When gaseous ZrF4(NHMe2) (name: (dimethylamine)tetrafluorozirconium) is calculated with ωB97X-D3(BJ), the Hirshfeld charge on the Zr atom is 0.87 e, the Hirshfeld charge on each F atom is -0.28 e and the Hirshfeld charge on the dimethylamine ligand is 0.27 e.